First-principles data

- otherwise hydrogen-covered silicon (001)-(2×1) surface, reaction PH2C(CH3)3(g) → PHC(CH3)3* + H* (dissociative adsorption) at neighbouring atoms of two dimers in one row (bare Si and bare Si), 2.36 nm² simulation cell: transition-state theory on rev-vdW-DF2//r²SCAN+rVV10 (remark: r2SCAN+rVV10 missed its lab check on barriers) common logarithm of the rate constant in s⁻¹ for the adsorbed reactant to cross the barrier at 400 °C 12.1, common logarithm of the rate constant in s⁻¹ for the adsorbed reactant to cross the barrier at 600 °C 12.3, common logarithm of the rate constant in s⁻¹ for the adsorbed reactant to cross the barrier at 800 °C 12.4, common logarithm of the rate constant in s⁻¹ for the adsorbed reactant to cross the barrier at 1000 °C 12.5